Calculated properties

We ran HSE06 hybrid DFT on Al3P2Sb (#71) (lattice parameters set to Al3As2Sb values) and found that its computed band-gap energy is 0.0 eV.
When Ta6AgAu (#200) is calculated with DFT (PBEsol), the computed band-gap energy is 0.0 eV.
We ran r2SCAN+D3(BJ) on C12H14N4O2 (#14) (under 4.5 GPa pressure) and found that its computed band-gap energy is 3.2 eV.
We ran DFT-LDA on NbMoSe4 (#160) and found that its computed band-gap energy is 0.0 eV.
When Cd4SnSe5 (#139) ([110] axis strained uniaxially by +1.5%) is calculated with HSE06 hybrid DFT, the computed band-gap energy is 0.0 eV.
When HfPd2Al (#194) is calculated with AM05, the computed band-gap energy is 0.0 eV. In experiments on HfPd2Al (L2_1, Fm-3m), the band gap is 0 eV (a metal, no gap).
We ran HSE06 hybrid DFT on Ti2Co2Al (Immm) and found that its computed band-gap energy is 0.0 eV.
When Ga3Al5PAs7 (R3m) (on the lattice of In3Al5PAs7) is calculated with DFT (PBEsol), the computed band-gap energy is 0.6 eV.
We ran DFT (PBEsol) on Ti2Nb3Cu5 (P4/mmm) and found that its computed band-gap energy is 0.0 eV.
When ScTiPd6 (#123) ((001) plane strained biaxially by +1%) is calculated with vdW-DF2, the computed band-gap energy is 0.0 eV.
When Ag2POF5 (#44) (lattice parameters set to Ag2AsOF5 values) is calculated with DD-PBE0, the computed band-gap energy is 6.5 eV.
We ran HSE06 hybrid DFT on Cs2SeS2 (Cmc21) (-3% uniaxial strain along [001], other dimensions held) and found that its computed band-gap energy is 2.2 eV.